DFT results

1. LaYBiTe (R3m), (11-20) surface, 9.0 Å film: hybrid DFT (HSE06) average DOS within approximately ±0.2 eV of the Fermi level 0.475 states/eV per atom
2. CaO$_2$ (calcium dioxide) (C2/c, no. 15), (010) face, 7.1 Å thick film: hybrid DFT (HSE06) electron affinity 1.21 eV
3. Fe$_2$Co$_4$NiPd$_3$ (P1, no. 1): PET-OMat-S (machine-learned potential) B$_0$ 155 GPa
4. ε-iron monosilicide (P2$_1$3, no. 198), Cu at the Si position, 1 of 16 replaced: DFT (PBEsol) (remark: doubtful) substitution energy E$_{sub}$ 2.48 eV